{"formula": "Y3NiGa3Sn2", "sg": "P31m, #157", "case": "V_Sn[0] center, 27 atoms per supercell", "xc": "DFT (r2SCAN)", "average displacement of first-nearest-neighbor atoms away from the defect site [Å]": -0.109, "maximum change in position of a host atom [Å]": 0.140}
{"formula": "BaAg2In2", "sg": "Cmme", "case": "Zr substituting for Ba, 1 in 6", "xc": "hybrid DFT (HSE06)", "remark": "doubtful: the cell's symmetry or starting geometry may have kept it from a lower structure", "substitution energy [eV]": 2.48}
{"formula": "Y3PS2", "sg": "P-3m1, #164", "xc": "OFR2", "DOS within ~0.2 eV of EF [states/eV per atom]": 0.378}
{"formula": "TiPd2Zn", "sg": "I4/mmm, #139", "case": "substitutional vanadium impurity at the Ti site, sublattice concentration 1/8", "xc": "DFT (PBEsol)", "spin polarisation of the electronic states near the Fermi level [%]": 9.24, "total magnetic moment per cell [μB]": 1.597, "highest spin moment of any atom [μB]": 1.548}
{"formula": "TiPd4Au3", "sg": "C2/m, #12", "xc": "DFT (LDA)", "DOS within ~0.4 eV of EF [states/eV per atom]": 0.546}
{"formula": "Ba4AsSe2", "sg": "Cmcm, #63", "case": "(010) surface, 15.1 Å thick", "xc": "hybrid DFT (HSE06)", "remark": "doubtful", "DOS within ~0.2 eV of EF [states/eV per atom]": 0.496}
{"formula": "HgZn3Se3Te", "sg": "P3m1, #156", "case": "V_Te[0] center, 32-atom supercell, referenced to the pure elements", "xc": "DFT (LDA)", "remark": "doubtful: it includes the strain energy of another functional's geometry", "energy of formation [eV]": 0.88}
{"formula": "ScZrF6", "sg": "Fm-3m, #225", "xc": "DFT (r2SCAN)", "DOS within ~0.4 eV of EF [states/eV per atom]": 0.610}
{"formula": "Mg2Rh", "sg": "I4/mmm, #139", "case": "(110) surface, 6.7 Å thick", "xc": "rVV10", "DOS within ~0.2 eV of EF [states/eV per atom]": 0.502}
{"formula": "ScBi4SbTe9", "sg": "Cm, #8", "case": "nanosheet, 1 ML", "xc": "r²SCAN+rVV10", "remark": "doubtful: it includes the strain energy of another functional's geometry", "formation energy [eV/atom]": -0.37}
{"formula": "Cs3YF6", "sg": "P-1, #2", "case": "O_F center (site 1 of 3), sublattice concentration 1/18", "xc": "DFT (PBEsol)", "substitution energy [eV]": 4.24}
{"formula": "Cd8S7Se", "sg": "Pmm2, #25", "case": "Cd_i[0] center, 32 atoms per supercell", "xc": "CAM-B3LYP", "calculated energy gap between occupied and unoccupied states [eV]": 2.392}
{"formula": "Ba3InSe4Br", "sg": "Fmmm, #69", "case": "I_Br center, sublattice concentration 1/4", "xc": "hybrid DFT (HSE06)", "calculated largest Eg near the Fermi energy [eV]": 3.128, "calculated energy gap between occupied and unoccupied states [eV]": 3.128}
{"formula": "Ta2IrAl3", "sg": "P63/mmc, #194", "case": "Ir_Ta[0] center, 36 atoms per supercell", "xc": "r²SCAN+SOC", "DOS within ~0.4 eV of EF [states/eV per atom]": 0.460}
{"formula": "MgTiTa", "sg": "P4/nmm, #129", "case": "(110) surface, 4.6 Å thick", "xc": "hybrid DFT (HSE06)", "work function φ [eV]": 3.93}
{"formula": "Pb7S5Se2", "sg": "P-1", "case": "(110) surface, 8.2 Å film", "xc": "WC", "remark": "doubtful: it includes the strain energy of another functional's geometry", "γ_surf [J m-2]": 0.53}